DFT results

When Si–N scission by H2O (aq, H3PO4-assisted) at corner SiH-NH of cage Si4(NH)6 (Si3N4 cluster model, H at other corners) (3 further explicit waters, etchant at 1 mol/L, associative path) is calculated with ωB97M-V/C-PCM//B3LYP-D4 (remark: this method missed its lab check; rough, as its top isn't a saddle; ωB97M-V's Si-N barriers are far below those from measured etch rates), the Gibbs energy barrier at 25 °C (largest rise from the reactants or any minimum reached first) is 25.5 kJ/mol and the log10 of the Eyring rate per bond in s⁻¹ (25 °C, 1 mol/L of etchant) is 8.3. We ran PBE0-D3(BJ)/SMD//B3LYP-D4 on the aqueous HF + H3O⁺ etch step on SiN_x (cage cluster Si4(NH)6, Si-N bond broken at corner SiF-NH, other corners H-passivated) (3 further explicit waters, etchant at 1 mol/L, its parts already together, an alternative to the lowest path found, associative path) (remark: this method missed its lab check; ωB97M-V's Si-N barriers are far below those from measured etch rates) and found that its Gibbs energy barrier at 25 °C (largest rise from the reactants or any minimum reached first) is 27.8 kJ/mol. We ran ωB97M-V/C-PCM//B3LYP-D4 on the aqueous-phase Si-Si bond-breaking reaction of HF2⁻ with Si(OSiH3)3-SiH3 (a model compound for silicon underneath its native oxide layer) (3 further explicit waters, etchant at 1 mol/L, associative path) (remark: this method missed its lab check; B3LYP-D4 and ωB97M-V disagree, so the saddle may be misplaced) and found that its Gibbs energy barrier at 25 °C (largest rise from the reactants or any minimum reached first) is 82.1 kJ/mol and its log10 of the Eyring rate per bond in s⁻¹ (25 °C, 1 mol/L of etchant) is -1.6. We ran ωB97M-V/C-PCM//B3LYP-D4 on the aqueous cleavage of the Si-N bond of Si(NH2)3-N(SiH3)2 (a cluster model of silicon nitride) by water (3 further explicit waters, in pure water, associative path) (remark: this method missed its lab check; probably overstates the barrier, as another protonated group would leave first; ωB97M-V's Si-N barriers are far below those from measured etch rates) and found that its Gibbs energy barrier at 25 °C (largest rise from the reactants or any minimum reached first, even off the path) is 88.6 kJ/mol and its log10 of the Eyring rate per bond in s⁻¹ (25 °C, in pure water) is -2.7. We ran ωB97M-V/C-PCM//B3LYP-D4 on the cleavage of the Si–H bond in SiH(SiH3)2-H (Si cluster model) by aqueous HF2⁻ (2 further explicit waters, etchant at 1 mol/L, associative path) (remark: this method missed its lab check) and found that its Gibbs energy barrier at 25 °C (largest rise from the reactants or any minimum reached first) is 78.3 kJ/mol and its log10 of the Eyring rate per bond in s⁻¹ (25 °C, 1 mol/L of etchant) is -0.9. When aqueous-phase Si–N bond breaking by HCl in silicon nitride modeled by the Si(OH)3-NH2 cluster (3 further explicit waters, etchant at 1 mol/L, its parts already together, an alternative to the lowest path found, direct path with no adduct) is calculated with ωB97M-V/C-PCM//B3LYP-D4 (remark: this method missed its lab check; ωB97M-V's Si-N barriers are far below those from measured etch rates), the Gibbs energy barrier at 25 °C (largest rise from the reactants or any minimum reached first) is 52.8 kJ/mol. When the reaction of the HF2⁻ anion with Ga(OH)2(H2O)–PH2 (model compound for GaP) that cleaves the Ga–P linkage in water (3 further explicit waters, etchant at 1 mol/L, a path on which the metal first binds the new group) is calculated with ωB97M-V/C-PCM//B3LYP-D4 (remark: this method missed its lab check; the metal has fewer neighbors than in many solids, so may react far more easily than its film; the metal may hold too few waters; ωB97M-V's barriers on metals are below measured ones), the Gibbs energy barrier at 25 °C (largest rise from the reactants or any minimum reached first, even off the path) is 85.6 kJ/mol and the log10 of the Eyring rate per bond in s⁻¹ (25 °C, 1 mol/L of etchant) is -2.2. When the aqueous cleavage of the Al-N bond of [Al(OH)3-NH2]⁻ (a cluster model of AlN in an alkali) by acid hydrolysis with H3O⁺ (3 further explicit waters, etchant at 1 mol/L, hydrolysis) is calculated with PBE0-D3(BJ)/SMD//B3LYP-D4 (remark: this method missed its lab check; the metal has fewer neighbors than in many solids, so may react far more easily than its film; the metal may hold too few waters; ωB97M-V's barriers on metals are below measured ones), the Gibbs energy barrier at 25 °C (largest rise from the reactants or any minimum reached first) is 26.5 kJ/mol and the log10 of the Eyring rate per bond in s⁻¹ (25 °C, 1 mol/L of etchant) is 8.2. We ran DLPNO-CCSD(T)/CBS//B3LYP-D4 plus ωB97M-V/SMD solvation on aqueous Si–C hydrolysis by H2O in SiC or SiCO modeled as a Si(OH)3-CH2SiH3 cluster (2 further explicit waters, in pure water, an alternative to the lowest path found, associative path) (remark: this method missed its lab check) and found that its Gibbs energy barrier at 25 °C (largest rise from the reactants or any minimum reached first) is 203.7 kJ/mol. When the wet-etch step in which aqueous F⁻ breaks the Ge-O bond of the GeO2 cluster model GeCl2(OH)-OGeH3 (3 further explicit waters, etchant at 1 mol/L, associative path) is calculated with LC-ωPBE-D3(BJ)/SMD//B3LYP-D4 (remark: this method missed its lab check), the Gibbs energy barrier at 25 °C (largest rise from the reactants or any minimum reached first) is 43.9 kJ/mol and the log10 of the Eyring rate per bond in s⁻¹ (25 °C, 1 mol/L of etchant) is 5.1. We ran ωB97M-V/C-PCM//B3LYP-D4 on the oxidation of the Ge–Si bond in the SiGe cluster model Ge(SiH3)(OH)2-SiH3 by ClO⁻ in water (3 further explicit waters, etchant at 1 mol/L, an alternative to the lowest path found, one-step oxidation) (remark: this method missed its lab check; ωB97M-V's barriers for Ge and SiGe are far above those from measured etch rates) and found that its Gibbs energy barrier at 25 °C (largest rise from the reactants or any minimum reached first) is 45.0 kJ/mol. When H3PO4-induced splitting of Si(OSiH3)F2-OSiH3 (SiO2 model cluster) at its Si–O bond under aqueous conditions (3 further explicit waters, etchant at 1 mol/L, associative path) is calculated with r2SCAN-D4/SMD//B3LYP-D4 (remark: this method missed its lab check), the Gibbs energy barrier at 25 °C (largest rise from the reactants or any minimum reached first) is 54.8 kJ/mol and the log10 of the Eyring rate per bond in s⁻¹ (25 °C, 1 mol/L of etchant) is 3.2. We ran r2SCAN-D4/SMD//B3LYP-D4 on hydrolysis of the Al–O bond in the Al2O3 cluster model Al(OH)F(H2O)-OAl(OH)2(H2O) by H2O in aqueous solution (3 further explicit waters, in pure water, hydrolysis) (remark: this method missed its lab check; the metal has fewer neighbors than in many solids, so may react far more easily than its film; the metal may hold too few waters; ωB97M-V's barriers on metals are below measured ones; forms with a further bridge, which can be much lower, were left out) and found that its Gibbs energy barrier at 25 °C (largest rise from the reactants or any minimum reached first) is 35.5 kJ/mol and its log10 of the Eyring rate per bond in s⁻¹ (25 °C, in pure water) is 6.6. We ran LC-ωPBE-D3(BJ)/SMD//B3LYP-D4 on the aqueous cleavage of the Si-N bond of Si(OSiH3)2(OH)-NHSiH3 (a cluster model of silicon oxynitride) by H3PO4 (3 further explicit waters, etchant at 1 mol/L, associative path) (remark: this method missed its lab check; ωB97M-V's Si-N barriers are far below those from measured etch rates) and found that its Gibbs energy barrier at 25 °C (largest rise from the reactants or any minimum reached first) is 37.6 kJ/mol and its log10 of the Eyring rate per bond in s⁻¹ (25 °C, 1 mol/L of etchant) is 6.2. We ran PBE0-D3(BJ)/SMD//B3LYP-D4 on the aqueous oxidation of the Ge-Ge bond of GeH3-GeH3 (a cluster model of germanium) by peracetic acid (3 further explicit waters, etchant at 1 mol/L, one-step oxidation) (remark: this method missed its lab check; B3LYP-D4 and ωB97M-V disagree, so the saddle may be misplaced; ωB97M-V's barriers for Ge and SiGe are far above those from measured etch rates) and found that its Gibbs energy barrier at 25 °C (largest rise from the reactants or any minimum reached first) is 133.3 kJ/mol and its log10 of the Eyring rate per bond in s⁻¹ (25 °C, 1 mol/L of etchant) is -10.6. We ran ωB97M-V/SMD//B3LYP-D4 on the aqueous-phase reaction of H2O with SiF3-Si(SiH3)3 (Si cluster model) that breaks the Si-Si bond (3 further explicit waters, in pure water, associative path) (remark: this method missed its lab check) and found that its Gibbs energy barrier at 25 °C (largest rise from the reactants or any minimum reached first) is 69.1 kJ/mol and its log10 of the Eyring rate per bond in s⁻¹ (25 °C, in pure water) is 0.7.